Computed values

At the PBEsol level, the neutral Ir vacancy in tetragonal Ta2NbIr (space group P42/mmc) (32 atoms/cell) shows a density of states within about 0.4 eV of the Fermi level of 0.746 states/eV per atom. According to HSEsol, a Cl-for-F substitution (site 3 of 3) in monoclinic Pd2InF8 (space group C2/m) (sublattice concentration 1/24) has a density of states within about 0.4 eV of the Fermi level of 0.117 states/eV per atom. According to r²SCAN+SOC, a Hf-for-Ta substitution (site 2 of 3) in trigonal ZrTaC2 (space group P3m1) (sublattice concentration 1/9) has a density of states within about 0.4 eV of the Fermi level of 0.245 states/eV per atom. At the PBEsol+U level, La4Ni3O8 (space group I4/mmm) shows a density of states within about 0.4 eV of the Fermi level of 0.250 states/eV per atom. According to OFR2, trigonal Co6Al5CdSi3 (space group P31m) (two solute atoms far from each other) has a density of states within about 0.4 eV of the Fermi level of 0.623 states/eV per atom. At the PBEsol level, a Pd-for-Rh substitution in orthorhombic Ir2Rh (space group Immm) (sublattice concentration 1/9) shows a density of states within about 0.4 eV of the Fermi level of 1.046 states/eV per atom. According to r²SCAN, cubic YScAgIn (space group F-43m) has a density of states within about 0.4 eV of the Fermi level of 0.734 states/eV per atom. At the optB88-vdW level, tetragonal BaRh2Zn2 (space group I4/mmm) shows a density of states within about 0.4 eV of the Fermi level of 0.531 states/eV per atom. At the PBEsol level, orthorhombic Mo2AsP (space group Pmc21) shows a density of states within about 0.4 eV of the Fermi level of 0.612 states/eV per atom, a shear modulus (Hill average) of 105.1 GPa, a Young's modulus (Hill average) of 268.9 GPa, a highest zone-centre vibration of the computed cell of 386.2 cm⁻¹, an energy of mixing from MoAs and MoP in the Pnma structure of 22.52 meV/atom and a Poisson's ratio (Hill average) of 0.279. According to HSE06, CsNpCuS3 (space group Cmcm) has a density of states within about 0.4 eV of the Fermi level of 0.000 states/eV per atom and a largest spin moment on one atom of 2.913 μB. According to WC, orthorhombic CaFe2Al3 (space group Cmcm) has a density of states within about 0.4 eV of the Fermi level of 0.690 states/eV per atom, a spin polarisation near the Fermi level of -26.67 % and a largest spin moment on one atom of 1.598 μB. At the HISS level, trigonal RuGa2Al6 (space group P31m) shows a density of states within about 0.4 eV of the Fermi level of 0.194 states/eV per atom. According to HSE12s, tetragonal Mo2RuAl5 (space group P4/mmm) has a density of states within about 0.4 eV of the Fermi level of 0.477 states/eV per atom. At the r²SCAN+SOC level, a neutral Pd vacancy (site 1 of 3) in La2Pd4Ge3Si (space group P-4m2) (30-atom cell) shows a density of states within about 0.4 eV of the Fermi level of 0.519 states/eV per atom. At the PBEsol level, Hf3Ni4Si2 (space group P31m) shows a density of states within about 0.4 eV of the Fermi level of 0.735 states/eV per atom. According to SG4, Rh3Ni (space group Pmmm) has a density of states within about 0.4 eV of the Fermi level of 1.592 states/eV per atom.